Simulation summary

The band of the O-H stretch of weakly hydrogen-bonded OH bonded to three La (the lower in wavenumber of 2 such; one mode per cell) at the reacting site before the step O-H* + O-HfCl3* → (O)2HfCl2* + HCl (earlier: HfCl4 binds at O-H and loses Cl as HCl) on hydroxylated hexagonal La2O3(0001), with 10.0 OH per nm² (1.2 nm² cell) was studied in rev-vdW-DF2 (remark: such values missed their lab check in r2SCAN+rVV10; one of several forms of this termination), where its harm. freq. equals 3537 cm-1.
Be-Sn codoped zincblende AlN with 8.33% and 8.33% of the cations replaced, respectively (stress-free, Al$_{40}$Be$_{4}$Sn$_{4}$N$_{48}$ SQS supercell, one configuration) was studied in HSE06 on r2SCAN+rVV10 geometries (remark: not checked against measurements), where its valence band offset relative to the wurtzite phase (anion-aligned) equals 0.02 eV and its conduction-band offset relative to the wurtzite phase, aligned at the anions equals -0.04 eV.
Within TASK, the •Ge≡Ge3 defect near the SiO$_{2}$/Ge(001) interface (1.0 Å from interface 2 on the Ge side) (remark: one site in one model; the same calculation in HSE06 failed its lab check on Si and SiC) is found to have a defect effective U parameter centered on charge state 0 of 0.54 eV.
the gas-phase protolysis Pt(CH3)CpI2 + HI → PtCpI3 + CH4 was studied in ωB97X-D3(BJ), where its length of the new platinum–iodine bond in the first reaction product equals 2.58 Å, its Mayer bond order of the first product's new platinum–iodine bond equals 0.84, its partial atomic charge (Hirshfeld) on Pt in product 1 equals 0.37 e, its distance between the newly bonded H and C atoms in the second product equals 1.10 Å and its Mayer bond order of the new H-C bond in the second product equals 1.00.
Within transition-state theory on rev-vdW-DF2//r2SCAN+rVV10, the reaction O-Fe(C5H5)* + H2 → O-FeH* + CpH (co-reactant's ligand exchange; following O-H* + FeCp2 → O-Fe(C5H5)* + CpH; the grafted Fe is bonded to one O and one OH of the surface) on α-cristobalite SiO$_{2}$(101) surface with a single-silanol density of 4.9 nm⁻² (slab model with a 1.63 nm² lateral cell) (remark: r2SCAN+rVV10 missed its lab check on barriers; the products lie above the transition state) is found to have a log rate (base 10, s⁻¹ per free site) with the gas at 1 Torr as the initial state, at 100 °C of -9.8, a log rate (base 10, s⁻¹ per free site) with the gas at 1 Torr as the initial state, at 200 °C of -7.0, a log rate (base 10, s⁻¹ per free site) with the gas at 1 Torr as the initial state, at 300 °C of -5.1 and a log rate (base 10, s⁻¹ per free site) with the gas at 1 Torr as the initial state, at 400 °C of -3.8.
Within HSE06 hybrid DFT, a V_O–2H complex near the Al$_{2}$O$_{3}$/GaN(0001) interface (4.8 Å into amorphous Al$_{2}$O$_{3}$ from interface 1 (Ga face, (0001), of GaN)) (remark: one site in one model; a lower state of another sort isn't counted; a lower structure may be missing; not checked against measurements) is found to have a binding energy against dissociation into 2 free H atoms (positive = bound), with charge +2 conserved of 5.99 eV and a binding energy w.r.t. 2 gas-phase H atoms (positive when bound), mid-gap Fermi level of GaN of 5.99 eV.
HfB$_{2}$ (hafnium diboride) (P6/mmm, no. 191) (AlB$_{2}$-type, (0001)[1$\bar{1}$00] shear, other stress components relaxed) was studied in r2SCAN meta-GGA (remark: past the first instability in r2SCAN), where its strain normal to the shear plane at 24.5% shear strain equals 7.5 %, its strain normal to the shear plane at 28% shear strain equals 9.5 % and its strain normal to the shear plane at 31.5% shear strain equals 11.5 %.
Within TASK, near-interfacial C-site B in the SiO$_{2}$/4H-SiC(11$\bar{2}$0) system (interface 1, depth 2.2 Å on the 4H-SiC side) (remark: one site in one model; shallow levels aren't counted; includes a wider rearrangement of the stack) is found to have a q(E$_{F}$ = E$_{VBM}$), 4H-SiC of 1 e and a defect charge state with the Fermi level at the conduction band edge of 4H-SiC of -1 e.